Formula  Space group  System  Method  Total magnetic moment change ΔM upon vacancy formation [μ_B]
Cu2HgSnTeS3  Cm  neutral Cu vacancy  r²SCAN  0.00